formula & space group & case & method & remark & ΔE$_{f}$ [eV] \\
\hline
PbSnAg$_{5}$O$_{6}$ & P312, no. 149 & neutral O vacancy (V$_{\mathrm{O}}$), 26-atom supercell, elemental reference states & r2SCAN+rVV10 & doubtful: it includes the strain energy of another functional's geometry & 2.07 \\
B$_{6}$As & R$\bar{3}$m, no. 166 & neutral interstitial O (O$_{\mathrm{i}}$), As-rich limit, 56-atom supercell & MACE-MPA-0+D3(BJ) (machine-learned potential) & doubtful & -1.95 \\
NaMgAs & P4/nmm & neutral As interstitial, 48-atom cell, from the pure elements & r2SCAN & - & 1.97 \\
Ta2NbC3 & P-3m1 & neutral Nb vacancy, 24-atom cell, from the pure elements & PET-OMat-S (machine-learned potential) & - & 3.76 \\
Y2Sc3N5 & R-3m & neutral Y interstitial, 30-atom cell, from the pure elements & PBEsol & - & 7.57 \\
Ti$_{2}$ZrPb$_{3}$O$_{9}$ & Pm, no. 6 & neutral Pb vacancy (V$_{\mathrm{Pb}}$) (6-fold site), 30-atom supercell, elemental reference states & LAK & doubtful: it includes the strain energy of another functional's geometry & 4.51 \\
MoSi2-type Hf2Cu & I4/mmm & neutral Cu vacancy, 27-atom cell, Hf-rich & PBEsol & - & 0.74 \\
ordered In$_{0.4}$Al$_{0.6}$Sb & Cm, no. 8 & neutral interstitial Sb (Sb$_{\mathrm{i}}$), 30-atom supercell, elemental reference states & PET-OMat-S (machine-learned potential) & - & 2.44 \\
monoclinic CuPdIr₂B₂ & Cc, #9 & neutral antisite Cu on the B sublattice (next to 1 Cu, 4 Ir and 2 Pd), 24-atom cell, μ_i = μ_i(pure element) & SevenNet-0 (machine-learned potential) & - & 2.26 \\
SnGe3 & P3m1 & neutral Sn vacancy (site 2 of 2), 32-atom cell, Ge-rich & vdW-DF-cx & doubtful: it includes the strain energy of another functional's geometry & -0.02 \\
BiSnSbTe$_{4}$ & R3m, no. 160 & neutral Te vacancy (V$_{\mathrm{Te}}$) (next to 3 Sb), 28-atom supercell, elemental reference states & PET-OMAD-S (machine-learned potential) & doubtful: it includes the strain energy of another functional's geometry & 1.51 \\
ordered CdS$_{0.6}$Se$_{0.4}$ & Cm, no. 8 & neutral Se vacancy (V$_{\mathrm{Se}}$) (site 2 of 2), 30-atom supercell, elemental reference states & PBE & - & 2.62 \\